rock-salt SrS (space group Fm-3m), +1.5% shear strain between [001] and [110] by PBE+D3 (remark: doubtful) => mean electron effective mass 0.41 m_e
VMn (space group Pm-3m) by GGA-PBEsol => calculated band gap 0.00 eV